DFT results

PtRu₃GeSi₃ (P4mm); r²SCAN; formation energy per atom -0.38 eV atom⁻¹
Sc6In2N (Fm-3m); LDA (remark: doubtful: it includes the strain energy of another functional's geometry); formation energy per atom -0.91 eV atom⁻¹
Hf2CoAl8 (P4/mmm); HSE12; near-Fermi-level density of states (DOS, window half-width ≈ 0.4 eV) 0.265 states/eV per atom
Y3Sc4N7 (Immm), neutral N vacancy (site 2 of 4), 28-atom cell; r²SCAN; mean radial shift ⟨Δr⟩ of the defect's first neighbours (negative if inward) 0.078 angstrom; maximum host-atom displacement Δr_max 0.141 angstrom
L12 GaFe₃, Be_Fe, 16.7% Be; HSE06; near-Fermi-level density of states (DOS, window half-width ≈ 0.4 eV) 0.332 states/eV per atom; spin polarization around the Fermi energy -25.08 %; total spin magnetic moment of the cell 13.17 μ_B; largest atomic spin magnetic moment 2.881 μ_B
CuNb₈ (Fmmm); HSE06; calculated band gap 0.00 eV
AlCo₂Si₂ (P-3m1), Ir_Al, 1 in 6; r2SCAN+SOC (remark: doubtful: it includes the strain energy of another functional's geometry); ΔE_sub 2.27 eV
B₃PAsSb (Cm), (010)-oriented surface, 8.5 Å film; GGA-PBEsol; ionisation energy 5.28 eV
SnHgCu₂Te₄ (I-42m), Si_Te, 1 in 16; HSE06; calculated E_gap (HOMO-LUMO) 0.000 eV
TiAlN2 (R-3m); PBEsol+DMFT; highest long-lived on-site d-electron moment in the paramagnetic (PM) phase 0.139 μ_B; max. instantaneous d moment 1.437 μ_B; quasiparticle mass enhancement 1.246
VZr₂C (P6₃/mmc); MACE-MPA-0 (machine-learned potential) (remark: without LO-TO splitting); highest phonon wavenumber at q = 0 (without LO–TO splitting) 522 cm-1
Al₄InP₄As (Imm2), (100)-oriented surface, 7.9 Å film; HSEsol+SOC; ionisation energy 5.93 eV